First-principles data

## tetragonal Ba4SrAu2O8 in I4/mmm
HSE06 results
calculated maximum gap around the Fermi energy: 2.804 eV
calculated electronic gap between occupied and empty levels: 2.804 eV

## monoclinic VP4(001) surface in C2/c, 5.4 Å film
LDA results
work function Φ: 5.31 eV

## HfCoNiGa in F-43m
PBEsol results
net magnetization: 0.00 μ_B/atom

## monoclinic CaPt2AuO6 in C2/m, substitutional S on the O site (SO) (3-fold site), 1 in 18
r2SCAN results
ΔE_sub: 1.37 eV